Simulation summary

Q: What does DFT-HSE06 give for a (100)-oriented film of Au3CuIn (≈8-Å-thick layer with the outermost In substituted by Ag, indices in the ordered crystal's lattice basis)?
A: The vacuum work function is 4.69 eV.

Task: estimate the r2SCAN+D3(BJ) result for the (1 1 0) surface of SrCaMgP2 [Cmc21, No. 36] (film thickness 8.2 Å).
Answer: ionization energy 3.09 eV